Computed values

| Crystal | Space group | System | Functional | Remark | Substitution energy E_sub [eV] |
|---|---|---|---|---|---|
| InSnTe | - | Sb_Sn in a sheet, 1 in 8 | SG4 | - | 0.53 |
| tetragonal In2SbSe | P4/mmm | Sn_In (next to 2 Sb and 4 Se), 1 in 16 | r²SCAN+SOC | doubtful: it includes the strain energy of another functional's geometry | 0.33 |
| cubic Ba2RuIrGa6 | Fm-3m | Ni_Ru, 1 in 4 | HSE06 hybrid DFT | doubtful | 0.85 |
| Hf3S5Te | P3m1 | Se substituting for Te, 1 in 4 | r²SCAN+SOC | doubtful: it includes the strain energy of another functional's geometry | -0.98 |
| trigonal Cs3RbK2Bi2 | P3m1 | Na_Rb, 1 in 4 | PET-MAD-S 1.6+D3(BJ) (machine-learned potential) | - | 0.41 |
| trigonal Hf2ZrS4Se2 | P3m1 | As_Se (next to 3 Hf), 1 in 8 | rVV10 | - | 2.08 |
| 2H-TaS2 | - | Cl_S, 1 in 16 | r²SCAN+D3(BJ) | doubtful: the cells may differ in a second way, such as a distortion that only some of them made, so their differences needn't come from the stated change | -0.76 |
| tetragonal AuAg2In | I4/mmm | Pb_Ag, 1 in 18 | DFT (PBEsol) | - | 0.78 |